{"formula": "tetragonal Zn4RbP3", "sg": "P4/mmm, tetragonal", "xc": "r2SCAN for the defects, against the other code's G0W0 band edges", "p-type doping limit above G0W0's valence-band top [eV]": -0.06, "n-type doping limit below G0W0's conduction-band bottom [eV]": -0.38}
{"formula": "tetragonal CdAg2GeTe4", "sg": "I-4, tetragonal", "xc": "r2SCAN for the defects, against the other code's G0W0 band edges", "p-type doping limit above G0W0's valence-band top [eV]": 0.34, "n-type doping limit below G0W0's conduction-band bottom [eV]": -0.16}
{"formula": "orthorhombic Nb2CaO4", "sg": "Pbcm, orthorhombic", "xc": "r2SCAN for the defects, against the other code's G0W0 band edges", "p-type doping limit above G0W0's valence-band top [eV]": -0.92, "n-type doping limit below G0W0's conduction-band bottom [eV]": 0.09}
{"formula": "defect chalcopyrite ZnGa2S4", "sg": "I-4", "xc": "r2SCAN+rVV10 for the defects, against the other code's G0W0 band edges", "p-type doping limit above G0W0's valence-band top [eV]": 1.72, "n-type doping limit below G0W0's conduction-band bottom [eV]": 0.64}
{"formula": "Bi2O2Se", "sg": "I4/mmm", "xc": "r2SCAN for the defects, against the other code's G0W0 band edges", "p-type doping limit above G0W0's valence-band top [eV]": 0.52, "n-type doping limit below G0W0's conduction-band bottom [eV]": -0.69}
{"formula": "HgCd3Se4", "sg": "P-43m", "xc": "r2SCAN+rVV10 for the defects, against the other code's G0W0 band edges", "p-type doping limit above G0W0's valence-band top [eV]": 0.38, "n-type doping limit below G0W0's conduction-band bottom [eV]": -0.98}